First-principles data

## W2N in #141, substrate-free layer, 0.39 nm thick, parallel to the (001) plane, 6 atomic layers, both faces W-terminated and cut 0.14 Å above the next N layer, T = 300 K, current along the less conductive in-plane <100> axis
PBEsol on rescaled r2SCAN geometries results
remark: not checked against measurements
ballistic conductance per unit width: 2.17 G₀/nm
G_ballistic/A: 0.430 ×10¹⁵ S/m²
per-area ballistic conductance ratio (G/A)/(G/A)_bulk: 0.469
σ/σ_bulk (same constant τ): 0.253

## MoSi2 in #139, substrate-free layer, 1.17 nm thick, parallel to the (001) plane, 9 atomic layers, Si termination top and bottom, bulk-truncated d_12(Si–Mo) = 1.29 Å, ordered N adatoms (9.7 nm⁻²) on the top face only, 300 K, I ∥ [110]
RPBE on rescaled r2SCAN geometries results
remark: not checked against measurements
ballistic conductance per unit width for a Fermi level shift of -0.2 eV: 4.72 G₀/nm
ballistic conductance per unit width for a Fermi level shift of -0.1 eV: 5.48 G₀/nm
ballistic conductance per unit width for a Fermi level shift of +0.1 eV: 7.29 G₀/nm
ballistic conductance per unit width for a Fermi level shift of +0.2 eV: 7.81 G₀/nm

## Al2Cu in #140, substrate-free layer, 0.8 nm thick, parallel to the (100) plane, ordered oxygen adsorption at 3.5 atoms/nm² on the upper face of a slab of 8 atomic planes, each side ending in Al initially 1.09 Å from the Al plane beneath, conduction along [001] at 300 K
RPBE on rescaled r2SCAN geometries results
remark: not checked against measurements; partly reconstructed from the ideal cut
ballistic conductance per unit width: 5.04 G₀/nm
G_ballistic/A: 0.479 ×10¹⁵ S/m²
per-area ballistic conductance ratio (G/A)/(G/A)_bulk: 0.424
σ/σ_bulk (same constant τ): 0.256
ballistic conductance relative to the clean film along the same crystal direction: 0.603

## Nb in #229, substrate-free layer, 1.17 nm thick, parallel to the (110) plane, 5 atomic planes, ordered array of 6.4 H adatoms per nm² on the upper surface, at 300 K, current flow in the [001] direction
RPBE on rescaled r2SCAN geometries results
remark: not checked against measurements
ballistic conductance per unit width: 22.3 G₀/nm
G_ballistic/A: 1.46 ×10¹⁵ S/m²
per-area ballistic conductance ratio (G/A)/(G/A)_bulk: 0.771
σ/σ_bulk (same constant τ): 0.670
ballistic conductance relative to the clean film along the same crystal direction: 0.898